- TiSnSe4 [P3m1], +0.75% uniaxial strain along [0001]: DFT-LDA volume 22.7 Å³ per atom